formula & symmetry & theory & magnetic moment per atom [μB per atom] \\
\hline
KAu₆Sb₂ & P4/mmm, tetragonal & r2SCAN meta-GGA & 0.0 \\